r2SCAN+D4 gives an atomically thin sheet of I3La (Cmcm, no. 63) (thickness 1 layer) a VBM depth below vacuum of 6.32 eV.
DFT (LDA) predicts that a neutral Am vacancy in AmCl3 (P63/m) (24-atom cell) (remark: doubtful) has a density of states N(E) averaged over approximately EF ± 0.4 eV of 1.432 states/eV per atom and a spin polarization P close to the Fermi level of 97.62 %.
SevenNet-0 (machine-learned potential) predicts that LaNbO8TaY (C2, no. 5) has a heat of formation of -3.20 eV atom⁻¹.
AM05 gives Cl6LuY (Fm-3m, no. 225) a theoretical Eg of 4.03 eV.
DFT-PBEsol predicts that S substituting for O (4-fold site) in La4Ti3O12 (R-3) (1 in 24) has a ΔE_sub of 3.63 eV.
DFT-HSE06 gives neutral Al_Sc (site 1 of 4) in Al2Sc9Zr (P4/mmm, no. 123) (24-site supercell, all Δμ = 0 relative to the elemental phases) (remark: doubtful: it includes the strain energy of another functional's geometry) a formation enthalpy of -0.74 eV.
DFT-r2SCAN gives Al7CaCu2La2 (C2/m, no. 12) a lattice constant a of 9.727 Å, a b-axis lattice constant of 5.616 Å and a cell parameter along the c axis of 9.255 Å.
DFT-PBEsol gives a (010) thin film of CuGe2Mg2Ni (~12 Å thick ({001} of the parent tetragonal lattice), outermost Mg replaced by In) a nearest-neighbor distance averaged over all atoms of 2.546 Å, a thickness d from the bottommost to the topmost atom of 11.17 Å and a distance from a substituent to the closest unsubstituted atom of the slab of 2.928 Å.